Calculations on TaSiC2 (P6_3mc) with MACE-MPA-0 (machine-learned potential) yield a formation energy from the elements of 0.04 eV atom⁻¹.

With PET-OMat-S+D3(BJ) (machine-learned potential), we obtain for zinc-blende GaSb (F-43m) a volume of 28.8 Å³/atom.